Simulation summary

Q: What does HSE06 give for a threefold-coordinated Ga atom with one dangling bond and three As neighbours, near the interface between Al2O3 and In0.5Ga0.5As(110) (0.8 Å deep in In0.5Ga0.5As from interface 2, the bottom (110) face of In0.5Ga0.5As in contact with Al2O3) (remark: one site in one model; one charge is only metastable; this method failed its lab check on Si and SiC)?
A: The vertical level above valence band of In0.5Ga0.5As (charge 0 to +1) is 0.61 eV, the relaxation energy after the vertical transition (charge 0 to +1) is 0.62 eV and the mass-weighted displacement ΔQ between the charge states (+1/0) is 5.5 amu^½ Å.